Calculated properties

otherwise clean Si(001)-2×1, with its top layer of Ge, reaction BH* → B* + H* (decomposition of an adsorbed fragment; the group's H moves to a surface Ge atom that is two bonds from its site) bridging the two atoms of one dimer (Ge and Ge), 2.36 nm² cell / transition-state theory on r²SCAN+rVV10 (remark: this method missed its lab check on barriers) / log10 k (k in s⁻¹) at 400 °C: 1.0 / log10 k (k in s⁻¹) at 600 °C: 3.8 / log10 k (k in s⁻¹) at 800 °C: 5.6 / log10 k (k in s⁻¹) at 1000 °C: 6.9
amorphous SiO₂ with 4.1 OH/nm², reaction O-H* + O-Mg(C5H5)* → (O)2Mg* + CpH (later ligand exchange; following O-H* + MgCp2 → O-Mg(C5H5)* + CpH; the grafted Mg is bonded to one O and one OH of the surface), 1.45 nm² cell / transition-state theory on ωB97M-V//r²SCAN+rVV10 (remark: r2SCAN+rVV10 missed its lab check on barriers; one patch of a glass that a learned potential made; the products lie above the transition state) / log10 k (k in s⁻¹) at 100 °C: 4.2 / log10 k (k in s⁻¹) at 200 °C: 6.0 / log10 k (k in s⁻¹) at 300 °C: 7.2 / log10 k (k in s⁻¹) at 400 °C: 8.0
otherwise H-covered Si(110), reaction PH2C(CH3)3(g) → PHC(CH3)3* + H* (dissociative adsorption) at two bonded surface atoms (bare Si and bare Si), 1.25 nm² cell / transition-state theory on RPBE//r²SCAN+rVV10 (remark: r2SCAN+rVV10 missed its lab check on barriers) / log10 k_ads→TS (k in s⁻¹) at 400 °C: 9.2 / log10 k_ads→TS (k in s⁻¹) at 600 °C: 10.1 / log10 k_ads→TS (k in s⁻¹) at 800 °C: 10.7 / log10 k_ads→TS (k in s⁻¹) at 1000 °C: 11.1
(0001)-oriented α-Al₂O₃ with a hydroxylated surface, 15.3 bridge-bonded OH per nm², reaction O-H* + HfBr4 → O-HfBr3* + HBr (first ligand exchange), 1.37 nm² cell / transition-state theory on rev-vdW-DF2//r²SCAN+rVV10 (remark: r2SCAN+rVV10 missed its lab check on barriers; a lower path may exist) / log10 k_ads→TS (k in s⁻¹) at 100 °C: -4.0 / log10 k_ads→TS (k in s⁻¹) at 200 °C: -0.3 / log10 k_ads→TS (k in s⁻¹) at 300 °C: 2.1 / log10 k_ads→TS (k in s⁻¹) at 400 °C: 3.8
β-Si₃N₄(0001) with surface densities of 6.0 NH₂/nm² and 6.0 NH/nm², etch step (*N)2(*NH)Si(NH2) + HF(g) + HF(g) → (*N)2(*NH)SiF + HF(g) + NH3(g) (HF replacing NH2, with a second HF as the proton's relay), 1.50 nm² cell / transition-state theory on RPBE//r²SCAN+rVV10 (remark: r2SCAN+rVV10 missed its lab check on barriers; a higher saddle may lie on the way; the saddle covers only a later part of the step) / log10 of the rate coefficient in s⁻¹ for crossing the activation barrier from an intermediate, 25 °C: -10.3 / log10 of the rate coefficient in s⁻¹ for crossing the activation barrier from an intermediate, 250 °C: -0.4 / log10 of the rate coefficient in s⁻¹ for crossing the activation barrier from an intermediate, 600 °C: 4.9